Calculated properties

Compound & System & Method & Remark & Result \\
\hline
pristine Al(111) & band of the rock of CH3 bonded to Si (the lower in wavenumber of 2 such; 3 modes per cell) at the reacting site after the step SiMe3* → SiMe2* + Me* (earlier: SiMe3(NMe2) dissociates at its bond to NMe2), A$_{cell}$ = 1.1 nm² & r²SCAN+rVV10 & not checked against measurements; the product may have lower forms & infrared intensity (per cell, field normal to the surface) 4.8 km/mol \\
NH$_2$/NH-terminated β-Si$_3$N$_4$(0001) (6.0 NH$_2$ nm⁻², 6.0 NH nm⁻²) & band of the rock of NH2 bonded to Si (the lower in wavenumber of 2 such; one mode per cell) at the reacting site after the step N-MoF5* + N2H4 → N-MoF4(NHNH2)* + HF (earlier: MoF6 binds at N-H and loses F as HF; one surface proton had also moved), A$_{cell}$ = 1.5 nm² & rev-vdW-DF2 & not checked against measurements; the product may have lower forms & infrared intensity (per cell, field normal to the surface) 1.1 km/mol \\
pristine Ru(0001) & band of the umbrella of CH3 bonded to N (one mode per cell) at the reacting site after the step NMe2* → NMe* + CH3* (earlier: NMe2 is adsorbed alone), A$_{cell}$ = 1.0 nm² & rev-vdW-DF2 & not checked against measurements; the product may have lower forms & infrared intensity (per cell, field normal to the surface) 2.7 km/mol \\
H-covered Si(001)-2×1 & band of the bend of SiH bonded to two Si and Sn (mixed with the bend of SiH bonded to three Si; the higher in wavenumber of 2 such; one mode per cell) at the reacting site before the step H* + H* → H2(g) (at neighbouring atoms of two dimers in one row (Si-H and Sn-H)), 2.4 nm² cell & DFT (PBEsol) & not checked against measurements; rough, from few k-points & infrared intensity (per cell, summed over both in-plane directions) 220 km/mol \\
amorphous SiO2 with 4.1 OH per nm² & band of the bend of CH bonded to two C and Hf (the 5th highest in wavenumber of 6 such; 2 modes per cell) at the reacting site after the step O-H* + (O)2Hf(C5H5)(NMe2)* → (O)3Hf(C5H5)* + HNMe2 (earlier: HfCp(NMe2)3 binds at O-H and loses NMe2 as HNMe2, then the grafted group loses NMe2 as HNMe2 to another O-H), 1.5 nm² cell & DFT (PBEsol) & not checked against measurements; one small patch, and a learned potential made the glass; the product may have lower forms & infrared intensity (per cell, field normal to the surface) 2.0 km/mol \\
hydroxylated monoclinic HfO2(001), with 7.6 bridging OH per nm² & band of the bend of OH bonded to two Hf (mixed with the Hf-O stretch of OH bonded to two Hf; the 3rd highest in wavenumber of 3 such; one mode per cell) at the reacting site after the step O-H* + O-MoO2Cl* → (O)2MoO2* + HCl (earlier: MoO2Cl2 binds at O-H and loses Cl as HCl), 1.1 nm² cell & rev-vdW-DF2 & not checked against measurements; the product may have lower forms; less sure, as it couples to atoms that were held & infrared intensity (per cell, field normal to the surface) 24 km/mol \\
a-InGaZnO$_4$ surface at a coverage of 6.9 OH/nm² & band of the bend of OH bonded to Si (one mode per cell) at the reacting site after the step O-Si(SiCl3)Cl2* + H2O → O-Si(SiCl3)Cl(OH)* + HCl (earlier: Si2Cl6 binds at O-H and loses Cl as HCl; SiCl3 = trichlorosilyl), A$_{cell}$ = 1.2 nm² & DFT (PBEsol) & not checked against measurements; one small patch, and a learned potential made the glass; another conformer than in r2SCAN+rVV10; the product may have lower forms; rough, from few k-points & infrared intensity (per cell, summed over both in-plane directions) 5.9 km/mol \\
H/4H-SiC(0001) (1 ML, Si on-top sites) & band of the symmetric C-H stretch of CH3 bonded to Si (3 modes per cell) at the reacting site after the step Si-H* + SiMe3(NMe2) → Si-SiMe3* + HNMe2, A$_{cell}$ = 1.0 nm² & DFT (PBEsol) & not checked against measurements; the product may have lower forms & infrared intensity (per cell, field normal to the surface) 11 km/mol \\
pristine Mo(110) & band of the antisymmetric deformation of CH3 bonded to In (2 modes per cell) at the reacting site after the step InMe3 → InMe2* + Me*, A$_{cell}$ = 1.1 nm² & DFT (PBEsol) & not checked against measurements; the product may have lower forms & infrared intensity (per cell, field normal to the surface) 0.1 km/mol \\
hydroxylated alpha-Al$_2$O$_3$ (0001) carrying 15.3 × 10¹⁴ bridging OH/cm² & band of the rock of CH3 bonded to Si (mixed with the antisymmetric Si-C stretch of CH3 bonded to Si; the 3rd highest in wavenumber of 3 such; one mode per cell) at the reacting site before the step O-SiMe3* + ZnEt2 → O-ZnEt* + SiMe3Et (earlier: SiMe3(NMe2) binds at O-H and loses NMe2 as HNMe2), A$_{cell}$ = 1.4 nm² & r²SCAN+rVV10 & not checked against measurements & infrared intensity (per cell, field normal to the surface) 0.4 km/mol \\
pristine Rh(111) & band of the in-plane vibration of H bonded to three Rh (the higher in wavenumber of 2 such; one mode per cell) at the reacting site before the step F* + H* → HF (earlier: HF dissociates at a bond to H), A$_{cell}$ = 1.0 nm² & DFT (PBEsol) & not checked against measurements & infrared intensity (per cell, field normal to the surface) 0.0 km/mol \\
Ge(100)-(2×1), with one Cl on each dimer atom & band of the Ge-Cl stretch of Cl bonded to Ge (8 modes per cell), 1.3 nm² cell & DFT (PBEsol) & not checked against measurements; rough, from few k-points & infrared intensity (per cell, summed over both in-plane directions) 150 km/mol \\